First-principles data

Crystal	Case	Theory	Electronic density of states near the Fermi level (within about 0.4 eV) [states/eV per atom]
ordered MoS0.75Te1.25	two-dimensional (2D) nanosheet	r2SCAN	0.268